* SiO₂(101) (α-cristobalite, single SiOH: 4.9 nm⁻²), surface O atom (bonded to Si, and to B of the adsorbate; 0.3 Å below the adsorbate-free surface's top heavy atom) beside the adsorbed product of the step B-O-H* + HfCl4 → B-O-HfCl3* + HCl (earlier: BCl3 binds at O-H and loses Cl as HCl, then H2O replaces the grafted group's Cl with OH, releasing HCl (twice)), coverage 0.61 per nm²: r²SCAN+rVV10 (remark: the product may have lower forms) internuclear distance of the oxygen-silicon bond 1.62 angstrom, d(O–B_ads) 1.35 angstrom